DFT results

When In2AlPAs2 (space group Pm) is calculated with PET-OMAD-S (machine-learned potential), the enthalpy of formation is -0.3 eV/atom.
When intermetallic Zr3PdZn2 (space group P4/mmm) is calculated with r2SCAN, the enthalpy of formation is -0.4 eV/atom.
When a sheet of HfTiS4 (space group C2/m) (1 layer) is calculated with rVV10, the enthalpy of formation is -1.5 eV/atom.
We ran r2SCAN+SOC on a two-dimensional structure of Ta4WSe10 (tantalum tungsten selenide) (space group Cm) (1 layer) (remark: doubtful: it includes the strain energy of another functional's geometry) and found that its enthalpy of formation is -0.8 eV/atom.
We ran r2SCAN on MgCdCu2O4 (magnesium cadmium copper oxide) (space group Cmmm) (remark: doubtful: the cell's symmetry or starting geometry may have kept it from a lower structure) and found that its enthalpy of formation is -1.3 eV/atom.
When In6GaAsP2Sb4 (space group Cm) is calculated with PBEsol, the enthalpy of formation is -0.1 eV/atom.
We ran PBEsol on MgAg2SiTe3S (space group Cm) and found that its enthalpy of formation is -0.3 eV/atom.
We ran optPBE-vdW on Mg2PtPd3 (space group Cmmm) (remark: doubtful: it includes the strain energy of another functional's geometry) and found that its enthalpy of formation is -0.6 eV/atom.